Simulation summary

[HSE06+D3] rock-salt barium selenide in Fm-3m: theoretical smallest direct gap = 2.95 eV; vs measured: smallest direct gap 3.66 eV (NaCl structure, 2 K, at X)
[QSGW] rhombohedral antimony telluride, geometry from r2SCAN plus rVV10 nonlocal correlation: theoretical smallest direct gap = 0.49 eV